Computed values

At the DFT (r2SCAN) level, MgGe(BO3)2 (R-3) shows a VB1–VB2 splitting of 0.00 eV. According to r²SCAN+rVV10, C18H28F6O6Zn (P-1) has a VB1–VB2 splitting of 0.22 eV. At the r²SCAN+rVV10 level, Li2BaGeSe3S (Cm) shows a VB1–VB2 splitting of 0.45 eV. At the r²SCAN+rVV10 level, RbPtPaS3 (Cmcm) shows a VB1–VB2 splitting of 0.00 eV. According to DFT (r2SCAN), KCuPdS5 (P2_1/m) has a VB1–VB2 splitting of 0.00 eV. According to DFT (r2SCAN), Sr3LaRhO6 (R-3c) has a VB1–VB2 splitting of 0.03 eV. At the DFT (r2SCAN) level, Sc4TiO4Se4 (C2/m) shows a VB1–VB2 splitting of 0.09 eV. At the r²SCAN+rVV10 level, C11H13BrN2O2S2 (P-1) shows a VB1–VB2 splitting of 0.01 eV.